Computed values

the praseodymium rhenium oxide Pr2ReO5 (No. 87) was studied in DFT-r2SCAN, where its mean atoms-in-molecules (AIM) basin volume for Pr equals 17.0 Å³, its mean atoms-in-molecules (AIM) basin volume for Re equals 13.2 Å³ and its mean atoms-in-molecules (AIM) basin volume for O equals 14.1 Å³.

Within DFT-r2SCAN, the praseodymium platinum oxide Pr2PtO4 (No. 64) is found to have a mean atoms-in-molecules (AIM) basin volume for Pr of 16.9 Å³, a mean atoms-in-molecules (AIM) basin volume for Pt of 20.3 Å³ and a mean atoms-in-molecules (AIM) basin volume for O of 12.7 Å³.

Ca5ZnGa4 intermetallic (No. 123) was studied in DFT-r2SCAN, where its mean atoms-in-molecules (AIM) basin volume for Ca equals 14.9 Å³, its mean atoms-in-molecules (AIM) basin volume for Zn equals 32.8 Å³ and its mean atoms-in-molecules (AIM) basin volume for Ga equals 33.9 Å³.

the samarium gadolinium aluminum oxide SmGd3Al4O12 (No. 6) was studied in DFT-r2SCAN, where its mean atoms-in-molecules (AIM) basin volume for Sm equals 14.1 Å³, its mean atoms-in-molecules (AIM) basin volume for Gd equals 13.5 Å³, its mean atoms-in-molecules (AIM) basin volume for Al equals 3.1 Å³ and its mean atoms-in-molecules (AIM) basin volume for O equals 11.7 Å³.

the magnesium manganese hafnium oxide Mg2MnHfO6 (No. 146) was studied in r²SCAN+U, where its mean atoms-in-molecules (AIM) basin volume for Mg equals 4.7 Å³, its mean atoms-in-molecules (AIM) basin volume for Mn equals 6.8 Å³, its mean atoms-in-molecules (AIM) basin volume for Hf equals 9.9 Å³ and its mean atoms-in-molecules (AIM) basin volume for O equals 13.0 Å³.

C11H8N2S (No. 4) was studied in r²SCAN+rVV10, where its mean atoms-in-molecules (AIM) basin volume for C equals 10.9 Å³, its mean atoms-in-molecules (AIM) basin volume for H equals 6.4 Å³, its mean atoms-in-molecules (AIM) basin volume for N equals 12.9 Å³ and its mean atoms-in-molecules (AIM) basin volume for S equals 26.2 Å³.

the yttrium copper zinc germanide YCuZnGe2 (No. 119) was studied in DFT-r2SCAN, where its mean atoms-in-molecules (AIM) basin volume for Y equals 16.3 Å³, its mean atoms-in-molecules (AIM) basin volume for Cu equals 14.8 Å³, its mean atoms-in-molecules (AIM) basin volume for Zn equals 14.3 Å³ and its mean atoms-in-molecules (AIM) basin volume for Ge equals 21.1 Å³.

Within DFT-r2SCAN, the scandium ruthenium germanide Sc6RuGe2 (No. 189) is found to have a mean atoms-in-molecules (AIM) basin volume for Sc of 12.9 Å³, a mean atoms-in-molecules (AIM) basin volume for Ru of 39.5 Å³ and a mean atoms-in-molecules (AIM) basin volume for Ge of 33.6 Å³.

Within r²SCAN+rVV10, C32H16Cl2GeN8 (No. 2) is found to have a mean atoms-in-molecules (AIM) basin volume for Ge of 7.2 Å³, a mean atoms-in-molecules (AIM) basin volume for C of 9.6 Å³, a mean atoms-in-molecules (AIM) basin volume for N of 14.7 Å³, a mean atoms-in-molecules (AIM) basin volume for H of 6.7 Å³ and a mean atoms-in-molecules (AIM) basin volume for Cl of 34.1 Å³.

Within DFT-r2SCAN, Sc3Cu4 intermetallic (No. 139) is found to have a mean atoms-in-molecules (AIM) basin volume for Sc of 13.0 Å³ and a mean atoms-in-molecules (AIM) basin volume for Cu of 18.4 Å³.

the thulium rhodium boride TmRh3B2 (No. 191) was studied in DFT-r2SCAN, where its mean atoms-in-molecules (AIM) basin volume for Tm equals 14.2 Å³, its mean atoms-in-molecules (AIM) basin volume for Rh equals 15.9 Å³ and its mean atoms-in-molecules (AIM) basin volume for B equals 7.8 Å³.

ZrAgZn17 intermetallic (No. 160) was studied in DFT-r2SCAN, where its mean atoms-in-molecules (AIM) basin volume for Zr equals 16.6 Å³, its mean atoms-in-molecules (AIM) basin volume for Ag equals 20.3 Å³ and its mean atoms-in-molecules (AIM) basin volume for Zn equals 14.6 Å³.